Computed values

Crystal & System & Functional & Remark & Distance from the attacked P to the leaving O [Å] & Distance from the attacked P to the molecule's O [Å] & Distance from the molecule's O to the transferred H [Å] & Distance from the leaving O to the transferred H [Å] \\
\hline
phosphosilicate glass (PSG) with P:Si = 1:8 (Si$_{32}$P$_4$O$_{74}$ model) & reaction P-O + CH3OH → P-OCH3 + H-O of one molecule with one P-O bond, in the pre-reaction complex at a representative 1.56 Å P–O bond, attacked P coordinated by 4 O, leaving O by 1 P and 1 Si at 124° to the bond & r²SCAN+rVV10 & the glass is a bond-switching model & 1.55 & 3.46 & 0.97 & 3.57 \\